Calculated properties

Compound, Space group, Method, Remark, Result
NaLiHgO₂, P3m1, r²SCAN, -, per-atom electron population of the occupied Hg(5d) states 9.9; occupied Hg 5d band center relative to the valence band maximum -5.53 eV; per-atom electron population of the occupied O(2p) states 5.2; occupied O 2p band center relative to the valence band maximum -1.54 eV
CaCu₃Fe₂Sb₂O₁₂, Pn3̄, r2SCAN+U, -, main component V_zz of the EFG tensor at Ca 0.00 ×10²¹ V/m²; main component V_zz of the EFG tensor at Cu -9.75 ×10²¹ V/m²; asymmetry parameter η of the Cu EFG tensor 0.22; unsigned quadrupole coupling constant (QCC) of Cu 51.9 MHz; highest Cu NQR frequency 26.1 MHz; main component V_zz of the EFG tensor at Fe -0.66 ×10²¹ V/m²
YPt9Al2, P4/mmm, r²SCAN, -, average volume per atom 15.6 Å³/atom
LiUZrS₄, Imma, r²SCAN, -, minimum Li–S interatomic distance 2.46 angstrom; minimum Zr–S interatomic distance 2.59 angstrom; minimum U–S interatomic distance 2.74 angstrom
La₄SbTeS₂, Imma, r2SCAN+rVV10, -, imaginary part of the dielectric constant due to interband transitions at 3 eV 6.6; imaginary part of the dielectric constant due to interband transitions at 5 eV 7.2
HoSe₂, P4/nmm, HSE06, 4f levels left out, theoretical electronic band gap 0.00 eV
HfTi₅Ga₆, Immm, r²SCAN, -, "abs. cross section per particle volume (small sphere in water, 400–700 nm) 14 μm²/μm³; abs. cross section per particle volume (small sphere in water, 700–1350 nm) 6.5 μm²/μm³"
Y₃Sc₂Sb₃, P6₃/mcm, r2SCAN+rVV10, -, maximum ρλ over the transport axes 38.2 ×10⁻¹⁶ Ω m²; spin polarization of the current 29 %
MgZnBr₄, C2/m, r2SCAN+rVV10, -, CBM effective mass 0.39 m₀
YMg2Zn10, Fmmm, r²SCAN, -, imaginary part of the dielectric constant due to interband transitions at 3 eV 15; imaginary part of the dielectric constant due to interband transitions at 5 eV 3.6
Ac₂N₂Te, C2/c, r²SCAN, -, per-atom electron population of the occupied Ac(6d) states 1.7; occupied Ac 6d band center relative to the valence band maximum -3.45 eV; per-atom electron population of the occupied Ac(5f) states 0.5; occupied Ac 5f band center relative to the valence band maximum -3.02 eV; per-atom electron population of the occupied N(2p) states 3.5; occupied N 2p band center relative to the valence band maximum -4.10 eV
SrCo₂Ge₂, I4/mmm, r²SCAN, -, "relative change in magnetic moment per unit volumetric strain, (dM/M)/(dV/V) 1.12; B 69.0 GPa"
U₂Re₂C₃, C2/m, r²SCAN, -, average volume per atom 13.9 Å³/atom
La6C2O3N, C2/m, r²SCAN, -, bare conduction-electron plasma energy E_p 3.11 eV; minimum Drude plasma frequency over polarization directions 3.01 eV; lowest plasmon energy ħω_pl 11.55 eV; absorptance averaged over the solar spectrum in the opaque limit 71 %; daylight transmittance of a 10 nm film 65 %; hyperbolic bandwidth 0.00 eV
Sc₂MnRh₉, P4/mmm, r²SCAN, -, average volume per atom 14.4 Å³/atom
Sr₂SeF₂, I4/mmm, r²SCAN, -, C11 119 GPa; C12 18.6 GPa; C13 30.2 GPa; C33 102 GPa; C44 16.1 GPa; C66 21.9 GPa
Ca3Ir2Zn9, Immm, r²SCAN, -, hyperbolic bandwidth 0.00 eV; avg. Im ε_inter for λ from 800 to 2500 nm 48
La4NiAl12, Im-3m, r²SCAN, -, imaginary part of the dielectric constant due to interband transitions at 3 eV 16; imaginary part of the dielectric constant due to interband transitions at 5 eV 7.9
LaNi₂SbP, P4/nmm, r²SCAN, -, theoretical electronic band gap 0.00 eV
La₃Rh₂Ga₄, C2/m, r²SCAN, -, bare conduction-electron plasma energy E_p 2.66 eV; minimum Drude plasma frequency over polarization directions 2.31 eV; lowest plasmon energy ħω_pl 12.86 eV; localized surface plasmon resonance quality factor −ε_1/ε_2 at 633 nm 0.13; absorptance averaged over the solar spectrum in the opaque limit 43 %; daylight transmittance of a 10 nm film 28 %
PbVO₃Cl, Pnma, r2SCAN+rVV10, -, C11 77.8 GPa; C12 18.9 GPa; C13 25.3 GPa; C22 168 GPa; C23 22.7 GPa; C33 85.6 GPa
Zr₃Pt₃Sb₄, I4̄3d, r²SCAN, -, ⟨V_Bader⟩(Zr) 14.8 Å3; ⟨V_Bader⟩(Pt) 23.5 Å3; ⟨V_Bader⟩(Sb) 24.0 Å3
Fe₆OF₁₁, P1, r2SCAN+U, -, energy separation to the next valence band of the same spin 0.28 eV; magnitude of the VBM offset between spin channels 0.04 eV
Ti₂Mn₄Ge₃C₃, C2/c, r²SCAN, -, mean atoms-in-molecules (AIM) charge on Ti 1.58 e; mean atoms-in-molecules (AIM) charge on Mn 0.91 e; mean atoms-in-molecules (AIM) charge on Ge -0.64 e; mean atoms-in-molecules (AIM) charge on C -1.63 e
Ti2NbBi, P4/mmm, r²SCAN, -, maximum ρλ over the transport axes 15.2 ×10⁻¹⁶ Ω m²
Nb₃O₅, Cc, r2SCAN shifted to the HSE06 gap, -, static refractive index n(0) 4.28; high-frequency relative permittivity 18.3; n(589 nm) 2.99; optical anisotropy Δn in the long-wavelength limit 1.158; optical birefringence at 589 nm 1.327; direct absorption edge (α = 1 μm⁻¹) 0.81 eV
CeMnI6, P-31m, r2SCAN+U+rVV10, -, Ce atomic magnetic moment μ(Ce) 0.12 μB; Mn atomic magnetic moment μ(Mn) 4.60 μB
Mg₂Ag₆Al, P4₂/mnm, r²SCAN, "metallic, and in good metals electrons carry most of the heat", B/G ratio 2.97; longitudinal speed of sound 4.12 km s⁻¹; sound velocity v_T (shear mode) 1.99 km s⁻¹; mean acoustic wave velocity 2.23 km s⁻¹; Debye temp. 258 K; minimal lattice thermal conductivity (k_min) 0.68 W/mK
C15H18BrNO4S, P21, r2SCAN+rVV10, -, unsigned quadrupole coupling constant (QCC) of S 46.7 MHz; highest S NQR frequency 24.7 MHz; main component V_zz of the EFG tensor at Br 74.6 ×10²¹ V/m²; asymmetry parameter η of the Br EFG tensor 0.08; unsigned quadrupole coupling constant (QCC) of Br 557 MHz; highest Br NQR frequency 279 MHz
Cs₃NpCl₈, Cc, r2SCAN+U, -, minimum Np–Cl interatomic distance 2.58 angstrom; minimum Cs–Cl interatomic distance 3.37 angstrom
Na₄EuGe₂Te₆, C2, r2SCAN+rVV10, -, net spin moment 0.00 μB/atom
C32H24N2O8Rh2, C2/m, r2SCAN+rVV10, -, effective mass of electrons along the crystallographic b axis 0.96 m₀